Simulation summary

With PBE+D3(BJ), we obtain for SSeV in P-6m2 (on the lattice of NbSSe) a density of states within about 0.2 eV of the Fermi level of 0.495 states/eV per atom, a spin polarisation near the Fermi level of -55.32 % and a largest spin moment on one atom of 0.920 μB.